| crystal | space group | system | theory | result | experiment |
|---|---|---|---|---|---|
| Cu1 La1 P2 | I-4m2, No. 119 | - | PBEsol | crystal density 5.886 g/cm3; ⟨d_NN⟩ 2.457 Å; unit-cell parameter a 4.045 Å; c-axis length 9.116 Å; mean distance between the lanthanum site and the 12 closest atoms 3.062 Å | - |
| Al2AuCu9 | P-3m1 | - | r²SCAN | crystal density 9.139 g/cm3; ⟨d_NN⟩ 2.565 Å; unit-cell parameter a 5.215 Å; c-axis length 6.347 Å; average distance from Au to its 12 nearest neighbors 2.625 Å; average distance from Al to its 12 nearest neighbors 2.591 Å | - |
| Cd1 O2 Se2 Zn3 | C2, No. 5 | - | r²SCAN | crystal density 5.898 g/cm3; ⟨d_NN⟩ 2.128 Å; unit-cell parameter a 11.37 Å; length of lattice vector b 5.152 Å; c-axis length 5.292 Å; lattice parameter β (conventional cell) 115.1 deg | - |
| Ga2 In1 N6 Sc3 | Pmmm, No. 47 | - | HSE06 | crystal density 5.961 g/cm3; ⟨d_NN⟩ 2.178 Å; unit-cell parameter a 3.125 Å; length of lattice vector b 4.479 Å; c-axis length 9.416 Å; mean distance between the gallium site and the 6 closest atoms 2.186 Å | - |
| In1 Ru2 Zr1 | Cmmm, No. 65 | - | r²SCAN | crystal density 10.05 g/cm3; ⟨d_NN⟩ 2.794 Å; average distance from Zr to its 8 nearest neighbors 2.792 Å | - |
| InAl5P4Bi2 | P3m1 | - | r²SCAN | crystal density 4.456 g/cm3; ⟨d_NN⟩ 2.461 Å; unit-cell parameter a 4.074 Å; c-axis length 20.52 Å; mean distance between the bismuth site and the 4 closest atoms 2.712 Å | - |
| Ti3MoCo2 | Fmm2 | - | r²SCAN | crystal density 6.975 g/cm3; ⟨d_NN⟩ 2.500 Å; unit-cell parameter a 4.955 Å; length of lattice vector b 8.536 Å; c-axis length 8.047 Å; mean distance between the titanium site and the 15 closest atoms 2.896 Å | - |
| Fr1 I2 K2 O1 Rb1 | I4mm, No. 107 | - | r²SCAN | crystal density 3.910 g/cm3; ⟨d_NN⟩ 3.009 Å; unit-cell parameter a 5.464 Å; c-axis length 18.68 Å | - |
| O2 Sn1 | C2/m, No. 12 | - | r²SCAN | crystal density 5.949 g/cm3; ⟨d_NN⟩ 1.988 Å; unit-cell parameter a 13.01 Å; length of lattice vector b 3.971 Å; c-axis length 6.812 Å; lattice parameter β (conventional cell) 107.1 deg | O2 Sn1 (cassiterite (rutile type), P42/mnm): density = 6.8 g/cm³ |
| Cu1 Ga2 Pd1 | P4/mmm, No. 123 | - | r²SCAN | crystal density 9.196 g/cm3; ⟨d_NN⟩ 2.642 Å; unit-cell parameter a 4.075 Å; c-axis length 3.365 Å; mean distance between the gallium site and the 8 closest atoms 2.642 Å | - |
| As1 Nb5 Sb5 Ta1 | Imm2, No. 44 | - | r²SCAN | crystal density 8.893 g/cm3; ⟨d_NN⟩ 2.758 Å; unit-cell parameter a 3.651 Å; length of lattice vector b 3.687 Å; c-axis length 36.87 Å; mean distance between the antimony site and the 6 closest atoms 2.793 Å | - |
| Cd3 Se4 Sn2 Te1 | R3m, No. 160 | - | r²SCAN | crystal density 6.588 g/cm3; ⟨d_NN⟩ 2.926 Å; unit-cell parameter a 4.182 Å; c-axis length 50.82 Å; mean distance between the cadmium site and the 6 closest atoms 2.924 Å | - |
| Mo1 Nb2 P4 Ta1 | P3m1, No. 156 | - | r²SCAN | crystal density 7.838 g/cm3; ⟨d_NN⟩ 2.509 Å; unit-cell parameter a 3.305 Å; c-axis length 13.14 Å; mean distance between the niobium site and the 6 closest atoms 2.535 Å | - |
| zinc blende BeS | - | +1% uniaxial strain along [001] | r²SCAN | crystal density 2.348 g/cm3; ⟨d_NN⟩ 2.113 Å; shortest S nearest-neighbour distance 2.113 Å; longest S bond length in the first coordination shell 2.113 Å; mean transverse normal strain -0.276 % | unstrained BeS (ZnS type, F-43m): density = 2.36 g/cm³ |
| BiSb5O8S | P1 | - | PBEsol | crystal density 6.253 g/cm3; ⟨d_NN⟩ 2.084 Å; unit-cell parameter a 6.682 Å; length of lattice vector b 6.738 Å; c-axis length 7.660 Å; average distance from Bi to its 5 nearest neighbors 2.382 Å | - |
| Au3 P2 | P-4m2, No. 115 | - | r²SCAN | crystal density 11.91 g/cm3; ⟨d_NN⟩ 2.557 Å; unit-cell parameter a 3.738 Å; c-axis length 6.515 Å; average Au-site bond length (first coordination sphere) 2.636 Å | - |